DFT results

Q: What does harmonic transition-state theory on r2SCAN+rVV10//rev-vdW-DF2 give for the reaction Al(CH3CH(CH2)CH3)(MeCp)* → Al(CH3CH(CH2)CH3)* + (MeCp)* on Al-terminated D023-ZrAl3(110) (remark: the same calculation in rev-vdW-DF2 missed its lab check on barriers; no saddle, as the path falls straight to the products)?
A: The base-10 logarithm of the per-site reverse rate constant in s⁻¹ at 300 °C and unit coverages is 10.3.

Q: What does r2SCAN give for F in fcc Cu (at the Σ3 (112)[1-10] STGB) (sitting substitutionally on Cu positions, solute excess counted as 3.19 solute atoms per nm²) (remark: the solute changed the boundary's structure)?
A: The d<sub>min</sub>(F-Cu) is 2.12 Å, the Bader charge of the F solute is -0.76 e and the GB expansion along the plane normal, referenced to the clean GB is 0.15 Å.

Q: What does PBEsol on HSE06 geometries give for the (Mg<sub>Zn</sub> + W<sub>In</sub>) complex in InGaZnO<sub>4</sub> (space group P2/m) (Ga and Zn ordered in rows, charge +2, spin 1/2, on the In site with 6 O at a mean 2.19 Å, about C1 symmetry, nucleus: Ga with 5 O at 1.85 to 2.11 Å, 3.63 Å from the atom with the most spin) (remark: sensitive to the k-mesh)?
A: The ⁶⁹Ga nuclear quadrupole coupling eQV_zz/h is 19.7 MHz and the Voronoi atomic spin population ρ is 0.002 electrons.

Task: estimate the rev-vdW-DF2//r2SCAN+rVV10 result for CF<sub>2</sub> adsorbed on hydroxylated MgO(111), with 13.1 bridging OH per nm² (coverage 1.09 per nm², reacted: split into CHOF (with OH from the surface, unbound) and F (on Mg), 1 C-F bond opened) (remark: not checked against measurements; other products may be lower).
Answer: E<sub>ads</sub> for reactive adsorption from the gas phase (negative if exothermic) -2.41 eV

Task: estimate the r2SCAN+rVV10 result for a surface Ir atom (bonded to 9 Ir, and to Si of the adsorbate; 1.2 Å below the adsorbate-free surface's top heavy atom) beside intact adsorbed SiH3 on Ir(111) with one fcc-bound O atom per four top-layer Ir atoms (2×2 periodicity) (surface coverage 0.98 nm⁻²) (remark: at best metastable, as a reacted form is lower).
Answer: minimum bond distance r<sub>min</sub>(Ir–Ir) 2.71 Å, longest Ir–Ir bond 2.75 Å and length of the Ir-Si bond to the adsorbed species 2.39 Å

Q: What does HSE06 give for Mg on Al's site next to a vacancy of O in α-Al2O3 (space group R-3c) (net spin 0 μB at charge +1 and 1 μB at charge 0) (remark: such energies were too low in their lab check)?
A: The vertical PL energy, conduction band electron captured by the defect at q = +1 is 2.62 eV, the vertical photoionization energy for electron emission from charge state 0 is 5.77 eV, the vertical optical emission energy, defect to valence band, charge 0 before capture is 2.35 eV and the vertical optical ionization energy, hole to the valence band, initial charge state +1 is 5.50 eV.

Q: What does r2SCAN on r2SCAN+rVV10 geometries give for a Zr atom (in C9H17N2Zr; bonded to 2 N and 5 C, and to O of the surface) of the adsorbed product of the step O-H* + ZrCp(NMe2)3 → O-Zr(C5H5)(NMe2)2* + HNMe2 on hydroxylated bixbyite In2O3(111), with 3.4 bridging OH per nm² (coverage 0.56 per nm²) (remark: the product may have lower forms)?
A: The Zr Bader charge (ground state) is 2.33 e, the Zr Bader charge (core-hole state, incl. hole charge) is 2.23 e and the adsorbate Bader electron gain in the core-hole state (overstates charge transfer) is 0.39.

Q: What does HSE06 give for Ru<sub>Zn</sub> in ordered Mg<sub>0.125</sub>Zn<sub>0.875</sub>Se (space group F-43m) (chemically ordered alloy, 4b position with a first shell of 4 Se at a mean radius of 2.47 Å, each μ fixed at its elemental-phase value) (remark: a hybrid suits this metal reservoir poorly; not checked against measurements)?
A: The E<sub>form</sub> (E<sub>F</sub> at midgap) is 2.83 eV, the lowest-formation-energy charge state at midgap is 0.00 e, the formation energy at the VBM for charge state +2 is 1.62 eV, the formation energy at the VBM for charge state +1 is 2.02 eV, the formation energy at the VBM for charge state 0 is 2.83 eV and the formation energy at the VBM for charge state -1 is 4.71 eV.

Q: What does rev-vdW-DF2 give for MoF<sub>6</sub>* + SiCl<sub>3</sub>* -> MoF<sub>5</sub>* + SiCl<sub>3</sub>F* on Si-terminated Mo<sub>5</sub>Si<sub>3</sub> (110) (remark: this method missed its lab check; further bonds break past the saddle)?
A: The E<sub>TS</sub> − E<sub>IS</sub>, with the reactants adsorbed separately as the initial state is 1.60 eV.

Task: estimate the LAK on r2SCAN geometries result for an O atom (bonded to 3 In and 1 Zn; 3.48 Å from the defect) at interstitial H (charge +1; as a hydroxyl; nearest metals Zn at 2.4 Å, Zn at 2.5 Å, In at 2.6 Å, In at 2.9 Å and Zn at 2.9 Å) in amorphous indium zinc oxide with an atomic In:Zn ratio of 1:3 (remark: such values missed their lab check; a learned potential made the glass; includes a lasting rearrangement of the glass).
Answer: nuclear quadrupole coupling constant C_Q of ¹⁷O 2.19 MHz

Task: estimate the PBE0-D3(BJ)//ωB97X-D3(BJ) result for the GaCl<sub>2</sub>⁻-forming DEA pathway of gaseous GaCl<sub>2</sub>(hmds), e⁻ + GaCl<sub>2</sub>(hmds) → GaCl<sub>2</sub>⁻ + hmds (hmds: bis(trimethylsilyl)amido) (remark: not checked against measurements).
Answer: minimum energy thermochemically required for the reaction at 0 K 0.84 eV

Task: estimate the TASK result for interstitial H near the interface of amorphous ZrO2 on amorphous Al2O3 (1.6 Å into the amorphous ZrO2 from interface 2, bonded to 1 O at charge +1, bonded to 2 Zr at charge -1) (remark: one site in one model; the H stays a proton, with its electrons on the stack's own atoms; its depth differs with its charge; the same calculation in HSE06 missed its lab check).
Answer: U_eff (q = 0) -2.96 eV

Task: estimate the r2SCAN+rVV10 result for Pt(MeCp)Me3 adsorbed on bare θ-TaN(0001), ending in Ta (coverage 1.12 per nm², intact) (remark: partly dissociated, with a bond stretched by over 18%; the surface is metastable, as it has a lower form; at best metastable, as a reacted form is lower in r2SCAN+rVV10).
Answer: shortest Pt-Ta bond length between adsorbate and surface 2.55 Å, largest Δd(Pt-C) on adsorption 2.377 Å, maximum change in C–C bond length upon adsorption 0.146 Å and largest Δd(C-H) on adsorption 0.060 Å

Q: What does r2SCAN give for an O atom (bonded to 1 Ga and 2 Zn; 3.62 Å from the defect) at interstitial H (charge -1; as a hydroxyl; nearest metals Zn at 2.4 Å, Zn at 2.5 Å, Ga at 2.6 Å, Ga at 2.8 Å and Zn at 3.0 Å) in amorphous gallium zinc oxide with an atomic Ga:Zn ratio of 1:1 (remark: not checked against measurements; a learned potential made the glass; metals trap two of the electrons; includes a lasting rearrangement of the glass; without the cell's charged background, about 0.2 eV higher per unit of positive charge; with the core hole its sign may differ)?
A: The O 1s binding energy shift without final-state effects, relative to the O average in the defect-free film is -0.41 eV and the initial-state chemical shift of the O 1s XPS binding energy from the same atom's defect-free value is -0.03 eV.

Q: What does r2SCAN give for polar orthorhombic (Pca21) Hf0.5Zr0.5O2 with Mg on 6.25% of the cation sites and compensating vacancies on 3.12% of the O sites (clamped to the polar phase's (111) plane at +2% biaxial strain, in its own lowest orientation, one quasi-random Hf15Zr15Mg2O62 cell) (remark: not checked against measurements)?
A: The relative energy with respect to the ferroelectric Pca2_1 film is 0.5 meV per formula unit.

Q: What does HSE06 give for Ga on Hf's site next to Y on Zr's site in HfZrO4 (space group Pc) (polar orthorhombic phase, Hf and Zr in alternate (001) planes, charge -1, spin 1/2, about C1 symmetry, nucleus: Hf with 7 O at 2.03 to 2.28 Å, 4.58 Å from the atom with the most spin) (remark: this charge is never the stable one)?
A: The Voronoi atomic spin population ρ is 0.001 electrons and the PAW-sphere p spin population of the atom is 0.001 electrons.

Task: estimate the rev-vdW-DF2//r2SCAN+rVV10 result for the reaction N(surface) + 3/2 F2(g) → 3 F(surface) + 1/2 N2(g) on F-substituted (2.0 N per nm², 3 F per N removed) GaN(10-10) with one F atop each top Ga and one H atop each top N (surface area of 0.99 nm² per cell) (remark: not checked against measurements; a rebuilt layer, which a real surface needn't reach).
Answer: cumulative average reaction energy up to this coverage, starting from zero -8.39 eV

Task: estimate the r2SCAN+rVV10 result for the band of the symmetric Ru-O stretch of O bonded to C and three Ru (mixed with the motion of the slab's own bonds; skeletal bend at Ru bonded to O and 9 Ru; one mode per cell) at the reacting site before the step OMe* → O* + CH3* (earlier: OMe is adsorbed alone) on pristine Ru(0001) slab (in-plane cell area of 1.0 nm²) (remark: such values missed their lab check in r2SCAN+rVV10).
Answer: harm. freq. 341 1/cm and harmonic frequency of the deuterated isotopologue (D replacing H) 326 1/cm

Task: estimate the r2SCAN result for GaN (space group P63mc) with 1.39% Ca occupancy of the Ga sites (6.1×10²⁰ Ca atoms per cm³) (neutral dopants in a periodic supercell, undoped r2SCAN lattice parameters, without SOC) (remark: not checked against measurements; its carriers are neither clearly free nor bound).
Answer: ΔE<sub>C</sub> on doping (host-core aligned) 0.049 eV, spectral weight P<sub>Km</sub>(k) of the conduction band edge state 98 %, proportion of the CBM wavefunction residing on Ca 0.1 % and exchange splitting of the conduction band minimum (minority minus majority spin) 0.007 eV

Q: What does RPBE on r2SCAN geometries give for vacancy-assisted tantalum migration in Nb<sub>2</sub>N (space group P-31m) (substitutional on the Nb site, paired with V_Nb) (remark: not checked against measurements; activation energies built on it missed their lab check)?
A: The migration energy in the (001) plane is 3.30 eV, the upper bound on the barrier to 3D long-range migration, E<sub>m</sub> is 3.99 eV and the maximum saddle-point energy of the dopant-moving jumps, with the lowest dopant–vacancy pair as zero is 3.30 eV.

Task: estimate the HSE06 result for C on N's site next to Mg on B's site in h-BN (space group P63/mmc) (at the measured lattice, charge +1, spin 1/2, about Cs symmetry, nucleus: B with 3 N at 1.44 Å, 1.44 Å from the atom with the most spin, mean of 2 alike).
Answer: ¹¹B quadrupolar coupling constant C<sub>Q</sub> 3.72 MHz, nuclear quadrupole coupling asymmetry η 0.10, Voronoi atomic spin population ρ 0.006 electrons, s contribution to the site's PAW-sphere spin magnetisation -0.001 electrons and PAW-sphere p spin population of the atom 0.001 electrons

Task: estimate the ωB97X-D3(BJ) result for the protonolysis reaction WCl<sub>5</sub>(g) + CH<sub>3</sub>CH<sub>2</sub>OH(g) → W(CH<sub>3</sub>CH<sub>2</sub>O)Cl<sub>4</sub>(g) + HCl(g).
Answer: newly formed W–O bond distance in product 1 1.79 Å, W-O Mayer BO (bond formed, product 1) 1.32, q<sub>Hirshfeld</sub>(W) in product 1 0.58 e, interatomic distance R(H-Cl) of the newly created bond in the second product 1.28 Å and H–Cl Mayer bond order in the second product (new bond) 0.99

Task: estimate the HSE06 ΔSCF on r2SCAN+rVV10 geometries result for a surface Si atom (bonded to 4 Si, and to O of the adsorbate; 0.2 Å above the adsorbate-free surface's top heavy atom) beside intact adsorbed acetylacetone (enol) on bare Si(111), with adatoms and rest atoms (2×2) (surface coverage 0.65 nm⁻²) (remark: the real surface's full reconstruction is left out; at best metastable, as a reacted form is lower).
Answer: Si 2p3/2 binding energy (referenced to the vacuum level of the adsorbate-free surface, calibrated to one measured line) 105.11 eV and Si 2p3/2 CLS relative to the substrate component 1.01 eV

Task: estimate the optB86b-vdW on r2SCAN geometries result for vacancy-assisted vanadium migration in IrSi (space group Pnma) (substitutional on the Ir site, paired with an Ir vacancy, b < a < c setting) (remark: the same calculation in r2SCAN missed its lab check; an upper bound).
Answer: activation energy for diffusion with a frozen-in vacancy concentration 2.76 eV

Task: estimate the r2SCAN result for Cr<sub>Al</sub> in cubic AlAs (total magnetic moment 2 μB for q = +1 and 3 μB for q = 0) (remark: may be a broken-symmetry spin state; such energies were too low in their lab check).
Answer: vertical PL energy, conduction band electron captured by the defect at q = +1 1.20 eV, vertical photoionization energy for electron emission from charge state 0 1.58 eV, vertical optical emission energy, defect to valence band, charge 0 before capture 0.23 eV and vertical optical ionization energy, hole to the valence band, initial charge state +1 0.61 eV

Q: What does HSE06-D3(BJ)//r2SCAN+rVV10 give for the etch step (*NH)Si(CH3)3 + H2O(g) → *NH2 + Si(CH3)3(OH)(g) (H2O breaking the last Si-N back bond) on α-cristobalite SiO2(101) with 4.9 single silanols per nm² (1.63 nm² cell)?
A: The computed initial thin-slab band gap including surface states is 6.23 eV, the highest occupied level of the slab relative to the vacuum level before reaction is -7.44 eV, the vacuum-referenced lowest unoccupied eigenvalue of the slab prior to the step is -1.21 eV, the computed band gap of the thin slab at the transition state, including surface states is 5.71 eV, the computed electronic gap of the thin product slab (surface states included, no gas-phase products present) is 6.14 eV and the vacuum-aligned highest occupied level of the product slab, free of gaseous products is -7.35 eV.

Task: estimate the r2SCAN on r2SCAN+rVV10 geometries result for a C atom (bonded to H and 2 C) of intact adsorbed acetylacetone (enol) on fluorinated m-HfO<sub>2</sub>(001) with 7.6 bridging F/nm² (surface coverage 0.95 nm⁻²) (remark: one of several forms of this termination; the surface is metastable, as it has a lower form).
Answer: C Bader charge (ground state) 0.24 e, C Bader charge (core-hole state, incl. hole charge) -1.27 e and adsorbate Bader electron gain in the core-hole state (overstates charge transfer) 0.10

Q: What does BEEF-vdW on rev-vdW-DF2 geometries give for an ordered monolayer of the carboxylic acid C19H38O2 (R-COOH → RCOO* + ½ H2, R = octadecyl) on pristine (111) facet of Pd (coverage 4.36 molecules nm⁻², 2 per surface cell) (remark: this kind of calculation missed its lab check; r2SCAN+rVV10's magnetism here may be an artefact; such changes were mostly too negative)?
A: The change in work function after coating (Δφ) is -0.98 eV.

Q: What does r2SCAN give for a SnS-type SnGeSSe monolayer in which Ge and Se sit on the upper side and Sn and S on the lower side (off-centring reoriented along the zigzag axis, fixed polar-form cell) (remark: not checked against measurements)?
A: The relative energy (polar phase set to zero) is 441.65 meV per 4-atom cell.

Task: estimate the RPBE//rev-vdW-DF2 result for cyclo[C(CH3)(NCH3)N(CH3)Si] adsorbed on Co(0001) (remark: the same calculation in rev-vdW-DF2 missed its lab check).
Answer: E<sub>form</sub> using CH<sub>4</sub>, NH<sub>3</sub>, SiH<sub>4</sub> and H<sub>2</sub> gases as references 5.80 eV

Q: What does DD-PBE0 give for H_i in a-In-Ga-Mg-O (In:Ga:Mg = 1:1:1) (sample mean) (remark: a learned potential made the glass; not checked against measurements)?
A: The position of the (+1/-1) defect level below the bottom of the conduction band (energetically most favourable site for each charge, hydride centres only at -1) is -0.12 eV and the trap depth below E<sub>C</sub> of the (+1/-1) level, with the energetically preferred site taken for each charge is 0.27 eV.

Task: estimate the r2SCAN result for N transport along the coincidence interface of Ir(111) with SiO<sub>2</sub>(0001) (α-quartz, O-terminated) (commensurate 13:4 interface supercell, rotated 13.9°, SiO<sub>2</sub> strained -0.4%/-0.4%) (remark: this method missed its lab check; an idealized interface).
Answer: energy of N in the substitutional position above its ground-state configuration there 1.19 eV